With transition-state theory on rev-vdW-DF2//r2SCAN+rVV10, we obtain for the reaction CoCp2 → C10H9Co* + H* (by C-H scission; CoCp2 = bis(cyclopentadienyl)cobalt) at a full inhibitor layer of butanethiol (bound by BuSH → C4H9S* + ½ H2; 6.1 per nm²), less one molecule per cell, on bare Cu(111) (1.48 nm² cell, gas at 10 Pa) (remark: not checked against measurements; with estimated vibrations) a k$_{B}$ T² d ln k/dT for the reaction from the adsorbed state at 250 °C of 2.06 eV, a log10 of the surface reaction rate constant relative to the adsorbed state, k in s⁻¹, T = 250 °C of -8.6, a log10 k$_{r}$ (reverse reaction, k$_{r}$ in s⁻¹) at 250 °C of 8.0 and a log10 of the reactive sticking coefficient at 250 °C of -22.4.
With transition-state theory on ωB97M-V//r2SCAN+rVV10, we obtain for the reaction O-H* + SiMe2(C2H4CF3)(NMe2) → O-SiMe2(C2H4CF3)* + HNMe2 (SiMe2(C2H4CF3)(NMe2) = (dimethylamino)dimethyl(3,3,3-trifluoropropyl)silane) on methylated amorphous SiO2 (a model of SiOCH), with 2.8 Si-CH3 and 1.4 OH per nm² (1.45 nm² cell, gas at 10 Pa) (remark: r2SCAN+rVV10 missed its lab check on sticking probabilities; one patch of a glass that a learned potential made; the slab may have a lower form) a k$_{B}$ T² d ln k/dT for the reaction from the adsorbed state at 250 °C of 0.50 eV, a log10 of the surface reaction rate constant relative to the adsorbed state, k in s⁻¹, T = 250 °C of 6.5, a log10 k$_{r}$ (reverse reaction, k$_{r}$ in s⁻¹) at 250 °C of -1.4 and a log10 of the reactive sticking coefficient at 250 °C of -4.5.
With transition-state theory on rev-vdW-DF2//r2SCAN+rVV10, we obtain for the reaction [C4H9O]* + Ru(tmm)(CO)3 → [C4H9O]Ru(tmm)(CO)2* + CO (Ru(tmm)(CO)3 = tricarbonyl(trimethylenemethane)ruthenium) at a full inhibitor layer of butanal (bound by butanal + H* → C4H9O*; 3.0 per nm²) on hydroxylated monoclinic ZrO$_{2}$($\bar{1}$11) with 4.5 bridging OH nm⁻² (lateral cell area 1.33 nm², under 10 Pa of gas) (remark: not checked against measurements; an unconfirmed saddle; with estimated vibrations) a k$_{B}$ T² d ln k/dT for the reaction from the adsorbed state at 250 °C of 2.16 eV, a log10 of the surface reaction rate constant relative to the adsorbed state, k in s⁻¹, T = 250 °C of -7.6, a log10 k$_{r}$ (reverse reaction, k$_{r}$ in s⁻¹) at 250 °C of 12.8 and a log10 of the reactive sticking coefficient at 250 °C of -21.7.
Calculations on the reaction [C4H10O3Si]H* + MoO2Cl2 → [C4H10O3Si]MoOCl2(OH)* at a full inhibitor layer of butyltrihydroxysilane (bound by Si(nBu)(OH)3 → SiC4H11O3* + ½ H2; 5.6 per nm²), less one molecule per cell, on bare TiN(100) (1.78 nm² cell, gas at 10 Pa) with transition-state theory on rev-vdW-DF2//r2SCAN+rVV10 (remark: not checked against measurements; from a constrained structure, not a true saddle; the rate leaves out the wait in a deeper state, so may be far too fast; the top may be a constrained point on the way into the layer; with estimated vibrations) yield a k$_{B}$ T² d ln k/dT for the reaction from the adsorbed state at 400 °C of 0.80 eV, a log10 of the surface reaction rate constant relative to the adsorbed state, k in s⁻¹, T = 400 °C of 8.8, a log10 k$_{r}$ (reverse reaction, k$_{r}$ in s⁻¹) at 400 °C of 5.4 and a log10 of the forward rate per site in s⁻¹ at 400 °C, ignoring the reverse reaction of -0.9.